Simulation summary

## HfFeHg4 (space group F-43m, #216)
mBEEF results
magnetic moment per atom: 0.32 μB/atom

## Mg2Sc3MnS8 (space group R-3m, #166)
rMS-RPBEl results
magnetic moment per atom: 0.29 μB/atom

## C14H22CuN4 (space group P-1), at 1 GPa
r2SCAN+D3(BJ) results
magnetic moment per atom: 0.02 μB/atom

## U4ReOsAl6 (space group P-3m1, #164), ε_[0001] = +4.5%, uniaxial
DFT-LDA results
magnetic moment per atom: 0.54 μB/atom

## hexagonal rubidium hexafluoromanganate(IV), spins antiparallel between neighbouring (0001) planes
HSE06 hybrid DFT results
magnetic moment per atom: 0.00 μB/atom

## Ti2Fe2Ir2SnAl (space group P-4m2), -3% uniaxial strain along [110], other dimensions held
HISS results
magnetic moment per atom: 0.12 μB/atom

## VSeS (space group Pm, #6), spins antiparallel between neighbouring (010) planes
v2-sregTM results
magnetic moment per atom: 0.00 μB/atom

## MnSnNi6 (space group P4/mmm, #123)
WC results
magnetic moment per atom: 0.60 μB/atom